Calculated properties

Task: estimate the r2SCAN result for tetragonal InGaS2 (I4/mcm).
Answer: quadrupole coupling size (Ga) 10.4 MHz, highest NQR line (Ga) 5.20 MHz, field gradient Vzz (S) -7.06 ×10²¹ V/m², field gradient's asymmetry (S) 0.87, quadrupole coupling size (S) 11.8 MHz and highest NQR line (S) 6.62 MHz